First-principles data

compound & symmetry & case & method & remark & result & measured \\
\hline
L10 NiFe & P4/mmm & - & DFT (PBEsol) & - & density of states within about 0.2 eV of the Fermi level 0.644 states/eV per atom; mean Fermi velocity 4.593 10⁵ m/s; spin polarisation near the Fermi level -45.97 %; largest spin moment on one atom 2.624 μB & Fe0.5Ni0.5 (alloy, Fm-3m): ordered moment = 2.6 μB (for Fe, neutron diffraction and magnetometry) \\
η-AuSn$_{4}$ & Ccce, orthorhombic & - & DFT (PBE) & - & density of states within about 0.2 eV of the Fermi level 0.407 states/eV per atom & - \\
3R-tantalum(IV) sulfide & - & 2D sheet, 2L & PBE+D3(BJ) & - & density of states within about 0.2 eV of the Fermi level 0.734 states/eV per atom & - \\
La2Sb & I4/mmm & (100) surface, 7.0 Å film & DFT (PBEsol) & - & density of states within about 0.2 eV of the Fermi level 1.527 states/eV per atom & - \\
(001) B32 sodium thallide surface & - & 11.2 Å thick layer & DFT (PBE) & doubtful & density of states within about 0.2 eV of the Fermi level 0.430 states/eV per atom & - \\
(100) orthorhombic Au$_{3}$In surface & Pmmn, orthorhombic & 9.4 Å thick layer & DFT (PBEsol) & - & density of states within about 0.2 eV of the Fermi level 0.405 states/eV per atom & - \\
(001) face-centered cubic metallic rhodium surface & - & 5.7 Å thick layer & PW91 & - & density of states within about 0.2 eV of the Fermi level 1.602 states/eV per atom & - \\
(001) orthorhombic SnBi surface & Cmce, orthorhombic & 9.7 Å thick layer & DFT (PBEsol) & - & density of states within about 0.2 eV of the Fermi level 0.554 states/eV per atom & - \\
(001) orthorhombic Ni$_{2}$Cu$_{3}$ surface & Immm, orthorhombic & 6.2 Å thick layer & DFT (PBEsol) & doubtful & density of states within about 0.2 eV of the Fermi level 1.047 states/eV per atom & - \\
Li$_{2}$AgCd & - & film, in (110) orientation,, thickness: approx. 9 Å & vdW-DF-C09 & - & density of states within about 0.2 eV of the Fermi level 0.518 states/eV per atom & - \\
(110) orthorhombic ZrTiSi$_{4}$ surface & F222, orthorhombic & 8.5 Å thick layer & r2SCAN meta-GGA & - & density of states within about 0.2 eV of the Fermi level 0.536 states/eV per atom & - \\
rhombohedral AuAg$_{3}$ & R$\bar{3}$m, rhombohedral & - & DFT (PBEsol) & - & density of states within about 0.2 eV of the Fermi level 0.255 states/eV per atom; mean Fermi velocity 13.28 10⁵ m/s & - \\
(11$\bar{2}$0) trigonal CSi$_{2}$ surface & P3m1, trigonal & 4.8 Å thick layer & DFT (PBEsol) & - & density of states within about 0.2 eV of the Fermi level 0.372 states/eV per atom & - \\
(100) orthorhombic TiMo$_{3}$CN surface & Imm2, orthorhombic & 4.3 Å thick layer & DFT (PBE) & - & density of states within about 0.2 eV of the Fermi level 0.706 states/eV per atom & - \\
MnP-type PtGe & Pnma & (100) surface, 11.6 Å film & r2SCAN meta-GGA & - & density of states within about 0.2 eV of the Fermi level 0.326 states/eV per atom & - \\
(100) orthorhombic WTiO$_{4}$ surface & Pmma, orthorhombic & 7.9 Å thick layer & optB86b-vdW+U & - & density of states within about 0.2 eV of the Fermi level 0.225 states/eV per atom & - \\
(100) tetragonal VNbO$_{4}$ surface & I$\bar{4}$m2, tetragonal & 3.9 Å thick layer & DFT (PBEsol) & - & density of states within about 0.2 eV of the Fermi level 0.472 states/eV per atom; spin polarisation near the Fermi level 78.74 %; largest spin moment on one atom 0.993 μB & - \\
orthorhombic Zr$_{3}$TiN$_{2}$ & Amm2, orthorhombic & - & r2SCAN meta-GGA & - & density of states within about 0.2 eV of the Fermi level 0.462 states/eV per atom & - \\
RuIr2Si6 & I4/mmm & - & DFT (PBEsol) & - & density of states within about 0.2 eV of the Fermi level 0.461 states/eV per atom & - \\
MoCrB2 & I41md & - & DFT (PBE) & - & density of states within about 0.2 eV of the Fermi level 0.487 states/eV per atom & - \\
(100) monoclinic WMoGe$_{2}$Si$_{2}$ surface & C2/m, monoclinic & 4.0 Å thick layer & DFT (PBEsol) & - & density of states within about 0.2 eV of the Fermi level 1.024 states/eV per atom & - \\
(010) orthorhombic AgInSn surface & Amm2, orthorhombic & 6.9 Å thick layer & r2SCAN meta-GGA & doubtful & density of states within about 0.2 eV of the Fermi level 0.344 states/eV per atom & - \\
(111) cubic Al$_{3}$Ag surface & Pm$\bar{3}$m, cubic & 9.3 Å thick layer & DFT (PBEsol) & - & density of states within about 0.2 eV of the Fermi level 0.359 states/eV per atom & - \\
(010) monoclinic FeNiB$_{2}$ surface & P2$_{1}$/m, monoclinic & 9.0 Å thick layer & PW91 & doubtful & density of states within about 0.2 eV of the Fermi level 0.451 states/eV per atom & - \\
cubic IrCoAl$_{2}$ & Fm$\bar{3}$m, cubic & - & DFT (PBEsol) & - & density of states within about 0.2 eV of the Fermi level 0.395 states/eV per atom; mean Fermi velocity 3.474 10⁵ m/s & - \\
(010) orthorhombic NbW surface & Cmmm, orthorhombic & 9.0 Å thick layer & WC & - & density of states within about 0.2 eV of the Fermi level 0.858 states/eV per atom & - \\
Au & I4/mmm & (001) surface, 8.6 Å film & DFT (PBEsol) & doubtful & density of states within about 0.2 eV of the Fermi level 0.331 states/eV per atom & - \\
indium metal & - & film, in (001) orientation,, ~7 Å thick, outermost In replaced by Al & optB86b-vdW & doubtful & density of states within about 0.2 eV of the Fermi level 0.708 states/eV per atom & - \\
trigonal Pt$_{3}$Se$_{4}$Te$_{2}$ & P3m1, trigonal & - & DFT (PBE) & - & density of states within about 0.2 eV of the Fermi level 0.304 states/eV per atom & - \\
FeCu3 & P4/mmm & (110) surface, 5.4 Å film & DFT (PBE) & - & density of states within about 0.2 eV of the Fermi level 0.731 states/eV per atom; spin polarisation near the Fermi level -53.24 %; largest spin moment on one atom 2.950 μB & - \\
(100) orthorhombic molybdenum diphosphide surface & Cmc2$_{1}$, orthorhombic & 9.4 Å thick layer & DFT-LDA & - & density of states within about 0.2 eV of the Fermi level 0.575 states/eV per atom & - \\
VTaTe4 & P2/m & - & MS2 & - & density of states within about 0.2 eV of the Fermi level 0.426 states/eV per atom; spin polarisation near the Fermi level 9.08 %; largest spin moment on one atom 1.548 μB & - \\